ferroelectric orthorhombic HfO2, Zr(Hf)–Ti(Hf) pair, charge +1, spin 1/2, about C1 symmetry, nucleus: Hf with 7 O at 2.09 to 2.23 Å, 2.14 Å from the atom with the most spin by PBEsol on HSE06 geometries (remark: hardly checked against measurements for such a metal; a lower, rearranged state exists; the electron may be partly the host's own; the isotropic part lacks core polarization) => isotropic hyperfine coupling constant of ¹⁷⁷Hf -13.8 MHz, dipolar ¹⁷⁷Hf hyperfine coupling constant T (A∥ = a_iso + 2T) -0.36 MHz
α-quartz SiO2(0001) with 9.7 geminal silanols per nm², then OH replaced by Cl at 9.7 per nm², recoil ejection of SiCl3 from the surface, one run with SiCl3 recoiling as a unit at an initial 15.58 eV along the outward normal, bound to the surface by 1 Si–O bond, its Si starting 1.94 Å below the uppermost atom, 1.44 nm² supercell at 0 K by r²SCAN molecular dynamics => sum of the sphere-projected local magnetic moments on the SiCl3 at 12.5 fs 0.00 Bohr magnetons, sum of the sphere-projected local magnetic moments on the SiCl3 at 24.04 fs 0.00 Bohr magnetons, sum of the sphere-projected local magnetic moments on the SiCl3 at 36.37 fs 0.00 Bohr magnetons, sum of the sphere-projected local magnetic moments on the SiCl3 at 52.99 fs 0.00 Bohr magnetons, sum of the sphere-projected local magnetic moments on the SiCl3 at 72.79 fs 0.00 Bohr magnetons, sum of the sphere-projected local magnetic moments on the SiCl3 at 111.79 fs 0.00 Bohr magnetons
YF3(010) surface with one added formula unit of YF3, reaction Y* + 3 F* + 2 Al(CH3)3(g) → YF(CH3)2(g) + 2 AlF(CH3)2(g) at the added Y atom (originally bonded to 6 F), 1.66 nm² surface cell by HSE06-D3(BJ)//r²SCAN+rVV10 (remark: r2SCAN+rVV10 missed its lab check on which materials etch) => ΔE_overall per atom removed 4.52 eV
single V adatom on one-layer MoSe2 by HSE06+D3(BJ)//r²SCAN+rVV10 (remark: the same calculation in r2SCAN+rVV10 missed its lab check on metal adatoms) => atomic adsorption energy with respect to the isolated atom (negative means binding) -1.755 eV
Si on C's site near the interface of nitrided SiO2 on the polar faces of 4H-SiC, 3.1 Å into the 4H-SiC from interface 2, the C face, (000-1), of 4H-SiC against nitrided SiO2, at a site bonded to 4 Si by HSE06 hybrid DFT (remark: one site in one model; this method missed its lab check) => 0/-2 trap level above the valence band edge of 4H-SiC 2.73 eV, E_CBM − ε(0/-2) in 4H-SiC 0.41 eV, 0/-2 trap level above the valence band edge of amorphous SiO2 5.03 eV, E_CBM(a-SiO2) − ε(0/-2) 2.44 eV
Al at the Mo(110)/TaN(0001) coincidence interface with N-terminated WC-type TaN, Γ = 1/1.05 atoms/nm², 15:14 interface supercell, twisted by 0.4°, TaN lattice strained 1.4% and -0.7% by r2SCAN meta-GGA (remark: not checked against measurements; an idealized interface, with no sites tried inside the TaN; the fracture surfaces are metastable) => fracture-surface segregation energy of a solute in Mo, from a bulk substitutional site to the Mo fracture surface, negative if bound -1.04 eV
hydroxylated hexagonal La2O3(0001) (10.0 OH nm⁻²), reaction OH* + AcOH → OAc* + H2O (surface group's replacement), 1.20 nm² surface cell by rev-vdW-DF2//r²SCAN+rVV10 (remark: not checked against measurements; no saddle was found; the product isn't quite the equation's) => overall activation energy, largest rise from any state to a later one, with desorption included 0.41 eV
sphalerite (ZnS), Ni(Zn), most favourable atomic arrangement for each defect charge by r2SCAN meta-GGA (remark: not checked against measurements) => lowest principal elastic dipole moment at charge 0 (positive sign: defect expands the lattice) -2.4 eV, intermediate eigenvalue of the elastic dipole tensor in charge state 0 (positive for lattice expansion) -2.4 eV, largest eigenvalue of the defect force-dipole tensor at charge 0 (positive when the defect expands the lattice) 0.6 eV